Relaxed structures from a DFT study of interstitial O near the interface of Al2SiO5 on GaN(0001)

They can include metastable forms and reference structures, such as a clean host or a free molecule. Learned potentials proposed many of the starting structures, and made any amorphous part.

A periodic cell (Al60Ga150H8N150O153Si30, charge -1, net moment 1 μB), relaxed in HSE06:
551
Lattice="11.037 11.47 0 -11.92 11.47 0 0.5053 -0.5656 23.5528" pbc="T T T"
N -0.346 4.759 0.005
N -6.531 6.309 0.006
N 1.011 10.145 0.043
N 0.035 13.115 0.048
N 0.429 1.683 0.069
N -3.447 5.584 0.125
N -1.22 7.87 0.089
N 7.251 8.604 0.085
N -4.283 8.661 0.081
N -10.51 10.147 0.057
N -2.106 10.882 0.103
N 9.368 10.872 0.105
N -8.36 12.398 0.06
N 3.152 12.388 0.052
N 2.249 15.441 0.118
N -3.845 17.003 0.083
N -1.641 19.299 0.087
Ga 3.668 7.524 0.54
Ga -7.861 7.565 0.543
Ga -3.503 12.175 0.529
Ga 8.004 12.189 0.543
Ga 4.94 12.967 0.53
Ga -4.364 15.183 0.538
Ga -7.446 15.952 0.546
Ga 1.416 5.285 0.559
Ga -1.636 6.036 0.632
Ga -4.809 6.876 0.643
Ga 5.857 9.83 0.581
Ga -5.673 9.882 0.59
Ga 2.84 10.538 0.587
Ga -8.693 10.574 0.607
Ga -6.566 12.934 0.569
Ga -9.693 13.705 0.632
Ga -1.247 14.446 0.631
Ga 7.105 15.227 0.584
Ga 4.055 16.011 0.612
Ga -2.047 17.46 0.629
Ga -5.218 18.285 0.632
Ga -0.828 3.02 0.661
Ga 0.568 8.347 0.653
Ga -2.569 9.098 0.737
Ga -11.823 11.4 0.73
Ga -0.334 11.372 0.718
Ga 1.804 13.657 0.701
Ga 0.97 16.769 0.655
Ga 0.133 19.811 0.669
Ga -2.971 20.549 0.748
N -3.894 3.75 2.544
N 1.423 5.297 2.54
N -7.878 7.573 2.547
N 3.623 7.559 2.528
N 5.849 9.883 2.544
N -3.46 12.159 2.508
N 8.022 12.158 2.514
N -6.542 12.917 2.531
N 4.953 12.92 2.505
N -4.329 15.205 2.51
N -7.421 15.961 2.53
N -0.807 2.986 2.604
N -1.669 6.053 2.588
N -4.772 6.827 2.601
N 0.557 8.338 2.586
N -5.656 9.89 2.563
N -8.741 10.627 2.573
N 2.765 10.615 2.552
N -11.834 11.386 2.647
N -0.346 11.379 2.635
N -9.643 13.678 2.582
N 1.847 13.663 2.624
N -1.238 14.441 2.584
N 4.06 15.98 2.577
N 0.98 16.769 2.602
N -2.097 17.505 2.583
N -5.196 18.276 2.587
N 0.113 19.807 2.602
N -2.546 9.111 2.655
N -2.97 20.571 2.66
Ga 0.524 1.714 3.239
Ga -2.579 2.475 3.188
Ga 2.737 4.002 3.171
Ga -0.338 4.779 3.193
Ga -3.448 5.541 3.191
Ga -6.546 6.305 3.184
Ga 4.943 6.276 3.158
Ga 1.881 7.056 3.203
Ga -1.213 7.828 3.228
Ga -4.34 8.61 3.216
Ga 7.157 8.591 3.208
Ga 4.082 9.336 3.177
Ga -7.418 9.352 3.193
Ga -10.488 10.123 3.247
Ga 1.008 10.117 3.227
Ga -2.131 10.904 3.23
Ga 9.348 10.902 3.244
Ga -5.218 11.659 3.195
Ga 6.268 11.658 3.19
Ga -8.305 12.41 3.201
Ga 3.2 12.393 3.201
Ga 0.082 13.17 3.25
Ga -3.016 13.937 3.177
Ga -6.098 14.704 3.163
Ga 5.381 14.707 3.182
Ga 2.303 15.47 3.207
Ga -0.782 16.228 3.216
Ga -3.877 16.988 3.181
Ga 1.435 18.539 3.246
Ga -1.648 19.283 3.244
N -2.561 2.467 5.141
N 2.741 3.992 5.133
N -0.336 4.765 5.143
N -3.439 5.531 5.147
N -6.541 6.299 5.144
N 4.949 6.289 5.12
N 4.075 9.355 5.139
N 6.278 11.658 5.147
N -2.995 13.939 5.133
N -6.086 14.707 5.122
N 5.386 14.706 5.138
N -3.869 16.994 5.138
N 0.537 1.701 5.188
N 1.871 7.065 5.152
N -1.211 7.838 5.172
N -4.328 8.603 5.168
N 7.16 8.597 5.159
N -7.416 9.359 5.158
N -10.496 10.128 5.195
N 0.994 10.129 5.173
N -2.111 10.9 5.174
N 9.363 10.895 5.186
N -5.202 11.658 5.153
N -8.299 12.411 5.162
N 3.191 12.406 5.159
N 0.098 13.171 5.195
N 2.3 15.463 5.165
N -0.776 16.229 5.163
N 1.423 18.538 5.191
N -1.652 19.301 5.189
Ga 0.094 -0.078 5.835
Ga 2.304 2.221 5.808
Ga -0.793 2.983 5.774
Ga -3.884 3.742 5.77
Ga 4.504 4.51 5.758
Ga 1.431 5.275 5.769
Ga -1.662 6.042 5.758
Ga -4.776 6.808 5.767
Ga 6.711 6.802 5.754
Ga -7.84 7.577 5.806
Ga 3.643 7.568 5.775
Ga 0.561 8.346 5.799
Ga -2.556 9.107 5.783
Ga 8.926 9.103 5.802
Ga -5.657 9.872 5.797
Ga 5.833 9.869 5.786
Ga -8.729 10.63 5.826
Ga 2.758 10.624 5.811
Ga -0.342 11.384 5.822
Ga -3.438 12.167 5.795
Ga 8.041 12.166 5.805
Ga -6.534 12.933 5.777
Ga 4.949 12.931 5.787
Ga 1.871 13.682 5.814
Ga -1.233 14.449 5.789
Ga -4.323 15.21 5.764
Ga 4.066 15.988 5.78
Ga 0.989 16.745 5.8
Ga -2.101 17.507 5.777
Ga 0.113 19.819 5.834
N -0.784 2.975 7.721
N -3.879 3.733 7.722
N 4.499 4.51 7.707
N 1.435 5.277 7.71
N -1.65 6.043 7.698
N -4.779 6.803 7.715
N 6.716 6.805 7.702
N 3.647 7.57 7.719
N 0.574 8.368 7.746
N -2.548 9.104 7.732
N 5.835 9.877 7.736
N -3.421 12.166 7.743
N -6.535 12.939 7.726
N 4.942 12.94 7.734
N -1.22 14.451 7.738
N -4.314 15.208 7.715
N 4.063 15.988 7.733
N 0.998 16.752 7.748
N -2.082 17.513 7.719
N 0.089 -0.084 7.8
N 2.303 2.215 7.776
N -7.835 7.574 7.752
N 8.934 9.102 7.757
N -5.656 9.874 7.751
N -8.73 10.629 7.79
N 2.753 10.627 7.772
N -0.344 11.382 7.784
N 8.059 12.164 7.754
N 1.869 13.68 7.784
N 0.129 19.839 7.785
Ga -0.326 4.758 8.324
Ga -3.43 5.537 8.29
Ga -1.197 7.833 8.322
Ga -4.319 8.584 8.347
Ga -5.202 11.671 8.34
Ga 6.278 11.674 8.346
Ga -3.864 17.008 8.298
Ga 0.525 1.71 8.396
Ga -2.536 2.483 8.379
Ga 2.745 4.017 8.389
Ga -6.536 6.289 8.401
Ga 4.953 6.281 8.358
Ga 1.883 7.057 8.353
Ga 7.156 8.586 8.359
Ga -7.414 9.34 8.434
Ga 4.077 9.339 8.398
Ga -2.121 10.874 8.403
Ga 9.354 10.877 8.433
Ga -8.279 12.41 8.406
Ga 3.204 12.398 8.416
Ga 0.088 13.172 8.39
Ga -2.981 13.95 8.373
Ga -6.095 14.727 8.352
Ga 5.383 14.725 8.371
Ga 2.314 15.481 8.397
Ga -0.764 16.233 8.357
Ga 1.447 18.538 8.393
Ga -1.641 19.301 8.362
Ga 0.998 10.139 8.451
Ga -10.487 10.153 8.473
N -3.409 5.549 10.21
N -1.156 7.825 10.248
N -3.833 17.019 10.22
N -2.518 2.501 10.341
N -0.322 4.745 10.254
N 4.96 6.258 10.297
N 1.882 7.05 10.275
N -4.32 8.567 10.283
N 7.146 8.576 10.302
N 4.085 9.32 10.343
N -5.196 11.693 10.268
N 6.278 11.708 10.267
N -2.961 13.963 10.335
N -6.094 14.748 10.294
N 5.379 14.745 10.321
N -0.743 16.226 10.308
N 1.456 18.538 10.325
N -1.6 19.289 10.298
N 0.513 1.708 10.359
N 2.726 4.023 10.357
N -6.542 6.267 10.359
N -7.411 9.315 10.393
N -2.149 10.865 10.374
N 9.32 10.868 10.418
N -8.267 12.411 10.373
N 3.209 12.392 10.39
N 0.074 13.169 10.354
N 2.305 15.481 10.367
N -10.492 10.193 10.482
N 0.993 10.173 10.461
Ga -1.634 6.051 10.78
Ga -2.082 17.514 10.842
Ga 2.293 2.222 10.899
Ga -3.87 3.802 10.855
Ga -4.755 6.781 10.87
Ga 6.723 6.774 10.87
Ga 0.588 8.324 10.918
Ga -5.621 9.878 10.878
Ga 5.85 9.896 10.902
Ga -3.458 12.178 10.938
Ga -6.494 12.951 10.918
Ga 1.855 13.68 10.893
Ga -4.315 15.271 10.851
Ga 0.148 19.816 10.946
Ga -0.763 3.024 10.999
Ga 4.496 4.527 11.018
Ga 1.385 5.306 10.959
Ga 3.646 7.528 10.993
Ga -2.545 9.02 10.962
Ga 8.917 9.021 10.996
Ga -0.414 11.406 11.021
Ga 8.003 12.199 10.961
Ga 4.977 12.945 10.951
Ga -1.208 14.478 10.98
Ga 0.998 16.783 10.953
Ga 0.022 -0.039 11.056
Ga -7.838 7.532 11.113
Ga -8.66 10.626 11.112
Ga 2.824 10.588 11.102
Ga 4.062 15.986 11.054
H -2.358 8.713 12.448
H -2.888 20.092 12.473
O -1.69 5.753 12.593
O -5.432 10.222 12.607
O 6.012 10.411 12.605
O -5.067 17.836 12.645
O -3.89 3.839 12.714
O -4.646 6.387 12.651
O 3.588 7.07 12.732
O 1.003 8.22 12.723
O -4.282 15.27 12.701
O -2.112 17.139 12.68
O 0.557 19.748 12.749
O 2.279 2.058 12.766
O 1.012 5.51 12.813
O -3.528 12.477 12.821
O 7.921 12.57 12.835
O -6.387 13.266 12.782
O 5.041 13.311 12.815
O 1.801 13.552 12.756
O 0.754 16.962 12.848
O -0.357 0.398 12.913
O -0.343 3.171 12.89
O 4.224 4.132 12.857
O 3.3 10.412 12.872
O -8.203 10.619 12.895
O -0.801 11.821 12.88
O -0.785 14.629 12.892
O 3.703 15.631 12.929
O 3.133 18.56 12.893
Al -3.234 5.445 13.432
Al -4.733 13.695 13.396
Al 6.697 13.745 13.444
Al 0.187 13.229 13.525
Al -7.979 13.769 13.531
Al -0.762 16.318 13.472
Al -3.704 16.896 13.502
Al 0.647 1.809 13.572
Al -0.505 4.84 13.593
Al 2.176 6.633 13.612
Al 3.436 13.708 13.606
Al -2.374 11.536 13.839
Al 9.092 11.643 13.846
Al 1.733 18.135 13.801
O -3.28 9.964 14.019
O 8.159 10.087 13.967
Si -4.966 9.972 14.085
Si 6.476 10.089 14.078
Al 6.352 7.04 14.235
Si 0.634 8.81 14.18
Si 0.148 20.346 14.193
Al -5.115 6.981 14.27
Si 4.231 4.814 14.405
Si 2.896 10.786 14.367
Si -8.588 10.883 14.416
O 5.953 8.653 14.547
O -0.899 8.79 14.495
O -10.106 10.249 14.527
O 1.341 10.239 14.45
Si 3.824 16.213 14.469
O -1.399 20.384 14.455
O -2.237 4.498 14.607
O -3.335 6.958 14.575
O 3.061 12.346 14.627
O -3.784 18.506 14.559
O -5.514 8.576 14.656
O -8.299 12.461 14.729
O 2.839 5.478 14.784
O 5.521 5.643 14.81
Al 8.855 8.621 14.796
O 5.129 17.019 14.846
Al -2.552 8.513 14.879
O -3.112 15.997 14.897
O 1.418 7.594 15.02
O -5.356 11.104 15.127
O -4.598 13.826 15.067
O 6.721 13.943 15.122
O -7.695 14.747 15.059
O 3.623 14.705 15.145
O 2.515 16.989 15.127
O 0.752 19.043 15.058
O 0.879 1.744 15.235
O 6.091 11.169 15.192
O 0.369 13.129 15.202
O -0.682 16.779 15.222
O -0.192 5.37 15.449
O -2.084 12.018 15.44
O 9.257 12.164 15.439
O -7.886 10.294 15.822
O 3.58 10.262 15.832
Si -2.068 16.251 16.026
Si -1.705 4.861 16.083
Al 0.774 6.566 16.346
O 8.546 9.14 16.38
Al -7.912 13.592 16.421
Al -0.339 18.294 16.401
O -2.752 9.111 16.456
Al 0.631 12.139 16.532
Al -6.218 10.933 16.614
Al 5.166 11.06 16.645
Si -5.039 13.848 16.555
Si 6.246 13.88 16.613
Al 1.203 1.249 16.826
O -6.336 12.838 16.778
O 4.86 12.976 16.83
Al 3.148 13.866 16.765
O -1.714 14.894 16.837
O -1.532 3.483 16.902
O 0.812 10.425 16.912
O -2.269 6.042 16.962
Al 8.921 12.392 17.045
Al -2.352 12.455 17.019
O 1.362 14.949 16.995
Al 2.31 16.532 17.006
O -2.132 17.609 16.968
O -10.676 10.868 17.064
O -0.718 19.783 17.235
O -0.004 7.803 17.336
O 2.24 12.377 17.277
O -8.997 12.505 17.262
O -5.277 15.243 17.27
O 6.192 15.308 17.307
Al 2.685 10.554 17.4
Al -8.793 10.698 17.383
O 0.959 17.663 17.439
O -3.943 13.052 17.526
O 1.303 3.013 17.567
O 4.037 3.543 17.649
O 1.786 5.815 17.597
O 7.302 12.973 17.573
O -4.943 9.997 17.681
Al -0.193 14.613 17.679
O 3.573 15.376 17.744
O -4.951 6.786 17.752
O 4.123 6.811 17.771
O 6.849 6.757 17.801
Si 8.095 9.509 17.825
Si -3.353 9.558 17.826
O 6.505 9.99 17.775
O 3.346 18.104 17.779
Si 0.491 9.178 17.942
O -0.63 12.702 17.854
Si -0.047 21.019 17.937
O -0.515 1.285 18.019
Al -0.339 3.094 18.066
Al 2.461 4.218 18.073
O 2.133 8.931 18.207
O -9.474 9.098 18.16
O -7.219 10.753 18.17
O 4.232 10.765 18.226
O -2.524 11.027 18.238
O 8.841 10.981 18.25
Al -3.257 6.659 18.272
Al -3.376 18.119 18.272
Al 2.606 7.195 18.512
Al 1.863 18.831 18.483
Si -6.279 6.921 18.611
Si 5.48 6.903 18.611
Al -6.391 15.428 18.602
Al 5.102 15.57 18.631
O 8.548 8.347 18.841
O -3.146 8.359 18.871
O -0.263 9.91 19.139
Al -6.008 10.077 19.232
O -0.585 15.358 19.206
O -0.742 21.583 19.25
Al 5.472 10.062 19.263
Al -1.115 11.384 19.277
Al 10.169 11.472 19.342
Al -4.412 13.09 19.315
O -2.991 16.696 19.296
O -0.413 4.203 19.385
O -6.56 8.337 19.378
Al 7.012 13.198 19.424
O -2.903 5.396 19.497
O 5.499 5.501 19.546
O 5.165 8.286 19.492
O -2.468 2.639 19.559
O 4.869 17.063 19.614
O -2.868 13.945 19.673
O -5.728 14.165 19.684
O 5.674 14.278 19.687
Si -2.122 15.451 19.727
O 3.045 3.941 19.76
O -4.844 11.443 19.756
Si -1.968 4.2 19.899
O 6.648 11.511 19.963
O 2.051 6.887 20.094
O 1.585 18.453 20.101
O -0.93 0.856 20.943
O -1.187 12.254 20.869
O -6.132 10.159 21.129
O 5.316 10.062 21.151
O 1.249 2.607 21.306
O 1.339 11.042 21.259
O -10.297 11.105 21.323
O 0.991 14.015 21.34
O -1.769 15.186 21.349
O 1.894 16.195 21.334
O -2.526 18.761 21.328
O -0.056 5.983 21.415
O 6.428 7.38 21.421
O -2.16 7.549 21.354
O -5.158 7.562 21.391
O 2.943 8.909 21.403
O -8.567 9.13 21.367
O 8.001 9.834 21.359
O -3.469 10.05 21.389
O -4.388 12.982 21.43
O 7.108 13.362 21.401
Al 2.991 3.228 21.53
O -1.58 3.812 21.479
O 2.117 4.811 21.53
Al 5.741 5.758 21.519
Al -5.828 5.92 21.55
O 4.125 6.589 21.482
Al 4.692 8.38 21.492
Al -6.882 8.526 21.534
O 0.268 8.611 21.486
Si 6.735 10.809 21.518
Si -4.744 11.05 21.478
Al -2.499 13.48 21.51
O -7.365 13.871 21.468
O 4.124 13.988 21.478
O -5.235 15.752 21.524
O 6.161 15.928 21.543
O -0.199 17.443 21.483
Si 1.981 17.826 21.525
O 3.591 18.207 21.538
O -0.201 20.081 21.49
Al -2.156 2.108 21.595
Al 0.298 4.269 21.617
Si 2.502 6.406 21.551
Si -5.769 14.224 21.554
Si 5.729 14.38 21.571
Al 0.022 15.663 21.62
Al 7.95 8.122 21.747
Al -3.628 8.319 21.735
Al 0.431 12.414 21.743
Al 0.733 1.017 21.773
Si 1.552 9.543 21.826
Si -9.992 9.613 21.834
Al 2.601 14.67 21.832
Si -0.688 7.353 21.874
Si -1.043 18.754 21.884
H -1.619 10.245 22.639
H 9.872 10.236 22.641
H 3.625 11.848 22.587
H -7.853 11.855 22.594
H -3.355 16.449 22.617
H -2.969 5.015 22.661
N 6.736 11.123 23.292
N 2.325 6.57 23.377
N -4.782 11.121 23.352
N -2.474 13.367 23.411
N -5.621 14.102 23.438
N 1.852 17.992 23.387
N -2.062 1.923 23.482
N 3.189 3.406 23.514
N 5.495 5.679 23.533
N 4.658 8.716 23.491
N -6.884 8.765 23.517
N 5.846 14.171 23.467
N -0.227 15.623 23.549
